With HSE06, we obtain for N on O's site next to N on O's site in MgO (Fm-3m) (charge +3, spin 1/2, about C2v symmetry, nucleus: N with 1 N at 1.19 Å and 6 Mg at 2.17 to 2.54 Å, part of the defect and with the most spin) a p contribution to the site's PAW-sphere spin magnetisation of 0.307 electrons.
Calculations on N on O's site next to Si on Hf's site in HfSiO4 (I41/amd) (charge -2, spin 1/2, about C1 symmetry, nucleus: O with 1 Si at 1.59 Å and 1 Hf at 2.07 Å, 2.81 Å from the atom with the most spin) with HSE06 yield a p contribution to the site's PAW-sphere spin magnetisation of 0.018 electrons.
With HSE06, we obtain for the Mg$_{Hf}$-Nb$_{Hf}$ complex in monoclinic HfO$_{2}$ (charge 0, spin 1/2, about C1 symmetry, nucleus: O with 2 Hf at 2.00 to 2.01 Å and 1 Mg at 2.11 Å, 2.72 Å from the atom with the most spin) (remark: this charge is never the stable one) a p contribution to the site's PAW-sphere spin magnetisation of 0.033 electrons.
Calculations on the N$_{O}$-Sr$_{Hf}$ complex in hafnium zirconium oxide (HfZrO$_{4}$) (Pc, #7) (polar orthorhombic phase, Hf and Zr in alternate (001) planes, charge +2, spin 1/2, on the O site with 2 Hf and 1 Zr at a mean 2.11 Å, about C1 symmetry, nucleus: N with 2 O at 1.32 to 1.35 Å, 1 Zr at 2.23 Å, 1 Sr at 2.53 Å and 1 Hf at 2.65 Å, part of the defect and with the most spin) with HSE06 yield a p contribution to the site's PAW-sphere spin magnetisation of 0.410 electrons.
With HSE06, we obtain for Ir$_{In}$ in c-In$_{2}$O$_{3}$ (charge +1, spin 1/2, on the In site with 6 O at a mean 2.18 Å, about Ci symmetry, nucleus: O with 1 Ir at 2.00 Å and 3 In at 2.22 to 2.29 Å, 2.0 Å from the atom with the most spin, mean of 2 alike) a p contribution to the site's PAW-sphere spin magnetisation of 0.040 electrons.
With HSE06, we obtain for the Y$_{Al}$-Va$_{O}$ complex in α-Al$_{2}$O$_{3}$ (charge +1, spin 1/2, about C1 symmetry, nucleus: O with 4 Al at 1.88 to 2.09 Å, 1.94 Å from the atom with the most spin) a p contribution to the site's PAW-sphere spin magnetisation of 0.018 electrons.
Calculations on Ag$_{Zr}$ in monoclinic ZrO$_{2}$ (P2$_{1}$/c, #14) (charge +2, spin 1/2, about C1 symmetry, nucleus: O with 1 Ag at 2.02 Å and 2 Zr at 2.18 to 2.26 Å, 2.63 Å from the atom with the most spin) with HSE06 (remark: a lower, rearranged state exists) yield a p contribution to the site's PAW-sphere spin magnetisation of 0.043 electrons.
With HSE06, we obtain for Fe$_{B}$ in cubic BN (charge -1, spin 2, about D2d symmetry, nucleus: N with 3 B at 1.50 to 1.51 Å and 1 Fe at 1.84 Å, 1.84 Å from the atom with the most spin, mean of 4 alike) a p contribution to the site's PAW-sphere spin magnetisation of 0.042 electrons.
With HSE06, we obtain for the Li$_{Ga}$-S$_{O}$ complex in β-Ga$_{2}$O$_{3}$ (C2/m, #12) (charge -1, spin 1/2, on the Ga site with 4 O at a mean 1.84 Å and the O site with 3 Ga at a mean 1.91 Å, about Cs symmetry, nucleus: O with 4 Ga at 1.87 to 2.09 Å, 3.03 Å from the atom with the most spin, mean of 2 alike) (remark: this charge is never the stable one) a p contribution to the site's PAW-sphere spin magnetisation of 0.018 electrons.
Calculations on the In$_{Ga}$-Va$_{Ga}$ complex in gallium nitride (GaN) (charge -2, spin 1/2, about Cs symmetry, nucleus: N with 2 Ga at 1.90 Å and 1 In at 2.07 Å, with the most spin) with HSE06 yield a p contribution to the site's PAW-sphere spin magnetisation of 0.535 electrons.
With HSE06, we obtain for Hg$_{Ge}$ in rutile GeO$_{2}$ (charge 0, spin 1, about D2h symmetry, nucleus: O with 2 Ge at 1.84 Å and 1 Hg at 2.06 Å, 2.06 Å from the atom with the most spin, mean of 2 alike) a p contribution to the site's PAW-sphere spin magnetisation of 0.168 electrons.
Calculations on the Si$_{Al}$-Va$_{Al}$ complex in aluminum nitride (AlN) (charge -1, spin 1/2, about C1 symmetry, nucleus: N with 3 Al at 1.87 to 1.88 Å, with the most spin) with HSE06 yield a p contribution to the site's PAW-sphere spin magnetisation of 0.518 electrons.
Calculations on Va$_{Zr}$ in zircon-type ZrSiO$_{4}$ (charge -1, spin 1/2, about C1 symmetry, nucleus: O with 1 Si at 1.70 Å and 1 Zr at 2.38 Å, with the most spin) with HSE06 (remark: this charge is never the stable one; the state is in doubt) yield a p contribution to the site's PAW-sphere spin magnetisation of 0.699 electrons.
Calculations on the S$_{O}$-Va$_{O}$ complex in zinc oxide (ZnO) (charge +1, spin 1/2, about Cs symmetry, nucleus: O with 4 Zn at 1.94 to 1.99 Å, 4.73 Å from the atom with the most spin, mean of 2 alike) with HSE06 (remark: this charge is never the stable one) yield a p contribution to the site's PAW-sphere spin magnetisation of 0.018 electrons.